{"compound": "AlN(0001) with co-adsorbed H on surrounding sites", "system": "reaction Ga(C2H5)3(g) + NH2* → NH(Ga(C2H5)2)* + C2H6(g) (exchange with a surface group; the two bonds swap partners) at a surface Al atom, H on three top atoms in four, a neighbouring Al bears H, 1.00 nm² cell", "method": "transition-state theory on r2SCAN+rVV10", "remark": "not checked against measurements; a higher saddle may lie on the way; a lower path may exist; the saddle covers only a later part of the step; the saddle may be that of another motion; the surface rearranged as it relaxed", "log10 of the rate constant of crossing the barrier in s⁻¹ (from an intermediate, 1100 °C)": 9.0, "log10 of the rate constant of crossing the barrier in s⁻¹ (from an intermediate, 1350 °C)": 9.7, "log10 of the rate constant of crossing the barrier in s⁻¹ (from an intermediate, 1600 °C)": 10.2}
{"compound": "interstitial H near the interface of SiO2 on 4H-SiC(1-100)", "system": "1.8 Å into the 4H-SiC from interface 2, bonded to 1 Si at charge +1, bonded to 1 Si at charge -1", "method": "HISS", "remark": "one site in one model; shallow levels aren't counted; includes a wider rearrangement of the stack; involves a charge that breaks a bond of the interface's own; the defect moves or rebonds away from this site", "stable charge with the Fermi level at the VBM of 4H-SiC [e]": 1, "stable charge with the Fermi level at the CBM of 4H-SiC [e]": -1}
{"compound": "gaseous CrCpF⁺", "system": "quartet, cation of: (cyclopentadienyl)fluorochromium", "method": "ωB97X-D3(BJ)", "zero-point energy [eV]": 2.385}
{"compound": "β-gallium oxide", "space_group": "C2/m", "system": "Pb dopant on a Ga site, charge 0, spin 1/2, on the Ga site with 6 O at a mean 2.00 Å, about Cs symmetry, nucleus: Ga with 6 O at 1.92 to 2.08 Å, 6.13 Å from the atom with the most spin, mean of 2 alike", "method": "r2SCAN on HSE06 geometries", "remark": "this charge is never the stable one", "quadrupole coupling eQVzz/h of ⁶⁹Ga [MHz]": 8.35, "net spin on the atom (in its Voronoi cell) [electrons]": 0.001}
{"compound": "cubic PtAl2 (platinum dialuminide)", "space_group": "Fm-3m", "system": "unsupported (110) film with a thickness of 0.63 nm, made, 3 atomic layers", "method": "RPBE on rescaled r2SCAN geometries", "remark": "not checked against measurements", "excess energy over the bulk crystal (0 K) [eV/atom]": 0.432, "excess energy per nominal surface area (0 K) [J/m²]": 1.23}
{"compound": "bare tetragonal SrTiO3(001), SrO-ended", "system": "ordered monolayer of the thiol C6H6S (R-SH → RS* + H*, R = phenyl, H* on a surface anion), 2.2 molecules per nm², 2 per cell", "method": "optB88-vdW on rev-vdW-DF2 geometries", "remark": "not checked against measurements", "reaction energy per molecule (from the uncoated surface and the gas, negative if favourable) [eV]": -2.32}
{"compound": "initially bare α-Al2O3(0001), then modified (O replaced by 2 Cl: 5.1 per nm²)", "system": "recoil ejection of AlCl from the surface, kick along the outward normal to the group fragment of 1 Al and 1 Cl as a whole with ligands that it shared with its neighbours, which has 2 Al-O, 2 Al-Cl and 1 Cl-Al bonds to the surface and whose Al lies 4.32 Å below the highest atom, 1.37 nm² cell at 0 K", "method": "r2SCAN molecular dynamics", "remark": "not checked against measurements", "outward kinetic energy left to the AlCl3 once it has escaped (estimated after a recoil of 12.89 eV) [eV]": 1.96, "outward kinetic energy left to the AlCl3 once it has escaped (estimated after a recoil of 15.15 eV) [eV]": 3.25}
{"compound": "reaction SiH3Cl* → SiH2Cl* + H* on Si-terminated CoSi2(111) precovered with 2.7 Me-amd per nm²", "system": "1.49 nm² cell, Me-amd: N,N'-dimethylacetamidinate", "method": "harmonic transition-state theory on rev-vdW-DF2", "remark": "this method missed its lab check on clean surfaces' barriers; the layer has a lower arrangement that the search missed; DFT didn't follow the whole path", "log10 of the forward rate constant in s⁻¹ (200 °C)": 9.5, "log10 of the forward rate constant in s⁻¹ (300 °C)": 10.0, "log10 of the forward rate constant in s⁻¹ (400 °C)": 10.3}
{"compound": "gallium-doped ZrO2 in the polar Pca2_1 phase, Ga on 12.5% of cation sites with compensating V_O on 3.12% of O sites", "system": "(111) film at 0% biaxial strain, one quasi-random Zr28Ga4O62 cell", "method": "DFT (LDA)", "remark": "not checked against measurements; the polar phase is strongly distorted", "calculated band gap (counting any defect levels) [eV]": 3.77}
{"compound": "Br adsorbed on clean InP(110), coverage 8.2 nm⁻²", "system": "1.47 nm² cell", "method": "r2SCAN+rVV10", "remark": "a rebuilt layer, which a real surface needn't reach; from a provisional projection", "mean Br-In ICOHP (added Br bonded to 2 In) [eV]": -2.98, "mean Br-In bond order ICOBI (added Br bonded to 2 In)": 0.47}
{"compound": "Cl adsorbed on clean Si(111)-2×2 (adatom and rest-atom structure), 3.9 atoms/nm²", "system": "removal of one surface atom as SiCl(g), 1.53 nm² cell", "method": "rev-vdW-DF2//r2SCAN+rVV10", "remark": "not checked against measurements; an upper bound", "removal energy (at the easiest site found, with any ligands taken from the surface) [eV]": 4.36}
{"compound": "tetragonal (P42/nmc) HfO2 co-doped with 3.12 at.% La and 3.12 at.% V (cation basis)", "system": "stress-free, one quasi-random Hf30LaVO64 cell", "method": "HSE06 on r2SCAN+rVV10 geometries", "remark": "not checked against measurements; the tetragonal cell is distorted, and is tetragonal only on average", "highest filled level relative to the polar Pca21 phase's (aligned at the anions) [eV]": -0.10, "lowest empty level relative to the polar Pca21 phase's (aligned at the anions) [eV]": 0.74}